We ran r2SCAN+rVV10 on AgBaCuSe$_{2}$ in Cmme, #67 and found that its E$_{form}$ is -1.00 eV per atom.

We ran r2SCAN on CuHf$_{2}$Rh in P4/mmm, #123 and found that its E$_{form}$ is -0.50 eV per atom.

We ran r2SCAN+U on C$_{2}$O$_{6}$V in I-42d, #122 and found that its E$_{form}$ is -1.72 eV per atom.

We ran r2SCAN+U on CuMgMn3O8 in C2/m and found that its E$_{form}$ is -1.81 eV per atom.

We ran r2SCAN on CuPdPtSn in I-4m2, #119 and found that its E$_{form}$ is -0.38 eV per atom.

We ran r2SCAN on B$_{6}$CaV$_{2}$ in Immm, #71 and found that its E$_{form}$ is -0.62 eV per atom.

We ran r2SCAN+rVV10 on BaAuSb in P-6m2 and found that its E$_{form}$ is -1.04 eV per atom.

When Y8Mg in Fmmm is calculated with r2SCAN, the E$_{form}$ is 0.05 eV per atom.

When As$_{4}$Au$_{4}$Ba$_{3}$ in C2/m, #12 is calculated with r2SCAN+rVV10, the E$_{form}$ is -0.83 eV per atom.

When Na$_{4}$S$_{4}$Ti in P-42$_{1}$c, #114 is calculated with r2SCAN, the E$_{form}$ is -1.45 eV per atom.

We ran r2SCAN on BeHgO$_{2}$ in I-42d, #122 and found that its E$_{form}$ is -1.54 eV per atom.

When Cl$_{2}$I in P1, #1 is calculated with r2SCAN+rVV10, the E$_{form}$ is -0.30 eV per atom.

We ran r2SCAN+rVV10 on AtBr$_{7}$Pb$_{4}$ in P3m1, #156 and found that its E$_{form}$ is -0.96 eV per atom.

We ran r2SCAN on AlFeIrV in F-43m, #216 and found that its E$_{form}$ is -0.57 eV per atom.

We ran r2SCAN+rVV10 on CdH$_{4}$O$_{4}$P$_{2}$ in C2/c, #15 and found that its E$_{form}$ is -1.20 eV per atom.

When Ba$_{2}$Cu$_{3}$MgSb$_{4}$ in P-4m2, #115 is calculated with r2SCAN+rVV10, the E$_{form}$ is -0.64 eV per atom.

When Zr2MnSi2 in C2/m is calculated with r2SCAN, the E$_{form}$ is -0.81 eV per atom.

We ran r2SCAN on Na$_{5}$O$_{16}$TbW$_{4}$ in I4$_{1}$/a, #88 and found that its E$_{form}$ is -2.53 eV per atom.

When CaLaCuSe3 in Pnma is calculated with r2SCAN+rVV10, the E$_{form}$ is -1.78 eV per atom.

When Ag$_{3}$AuBa$_{2}$Sn$_{4}$ in P-4m2, #115 is calculated with r2SCAN, the E$_{form}$ is -0.46 eV per atom.

We ran r2SCAN on Co2RuIr2 in P-3m1 and found that its E$_{form}$ is 0.04 eV per atom.

When ILaN in C2/m, #12 is calculated with r2SCAN+rVV10, the E$_{form}$ is -1.58 eV per atom.

We ran r2SCAN+rVV10 on FHIK in Cm, #8 and found that its E$_{form}$ is -1.68 eV per atom.

When InTe$_{2}$ in Cmcm, #63 is calculated with r2SCAN+rVV10, the E$_{form}$ is -0.29 eV per atom.

When AgCa$_{2}$Si$_{2}$ in C2/m, #12 is calculated with r2SCAN, the E$_{form}$ is -0.50 eV per atom.

We ran r2SCAN on Li2PrNpO2Se2 in P4mm and found that its E$_{form}$ is -2.50 eV per atom.

We ran r2SCAN on Ca$_{2}$O$_{6}$RhRu in P2$_{1}$/c, #14 and found that its E$_{form}$ is -2.02 eV per atom.

We ran r2SCAN on Ga$_{8}$Mg$_{3}$Pd$_{3}$ in Immm, #71 and found that its E$_{form}$ is -0.35 eV per atom.

When C$_{2}$HfTe$_{2}$Zr$_{3}$ in P3m1, #156 is calculated with r2SCAN, the E$_{form}$ is -1.02 eV per atom.

We ran r2SCAN on Ta$_{2}$Te$_{4}$Ti in C2/m, #12 and found that its E$_{form}$ is -0.52 eV per atom.

When Co$_{7}$Fe in Cmmm, #65 is calculated with r2SCAN, the E$_{form}$ is -0.01 eV per atom.

When Ag$_{6}$CaSr$_{5}$ in Immm, #71 is calculated with r2SCAN, the E$_{form}$ is -0.23 eV per atom.